crystal	space group	theory	cell volume per atom [Å³ per atom]
Cr4RuIr	F-43m	r2SCAN	12